Simulation summary

compound, case, theory, remark, "activation enthalpy at 298 K (from separated reactants, singlet path) [kJ/mol]"
gas-phase reaction MoOCl4 + cyclo[OSiH2OSiH2OSiH2] → MoO(OSiH2OSiH2OSiH2Cl)Cl3, second reactant: a molecular model of a siloxane ring of three Si; surface modeled: silica, PBE0-D3(BJ)//ωB97X-D3(BJ), not checked against measurements, 61.7